First-principles data

Crystal  Space group  System  Method  Remark  Work function Φ [eV]  measured
HfSeTe  P3m1, No. 156  2D slab, layer count 1  DFT (LDA)  -  5.0  -
MoN  P63/mmc  (10-10) surface, 9.9 Å film  DFT-PBE  -  4.8  MoN (phase not stated): work function 5.33 eV (capacitor top electrode material)
ZrV2N3  P-3m1  (10-10) surface, 10.5 Å film  vdW-DF2  -  4.2  -
MoCrAl  I4mm  (110) surface, 6.6 Å film  DFT-PBE  doubtful  4.8  -
CuP2  P21/c, No. 14  (001) surface plane, film 10.3 angstroms in thickness  DFT-PBE  -  5.3  -
CuAlH4  Cmmm, No. 65  (100) surface plane, film 11.8 angstroms in thickness  DFT-PBE  -  4.2  -
L12 LaSn3  Pm-3m  (111) surface, 8.2 Å film  DFT-PBEsol  -  3.8  -
WAs2  C2/m, No. 12  (100) surface plane, film 15.8 angstroms in thickness  DFT-PBE  -  4.5  -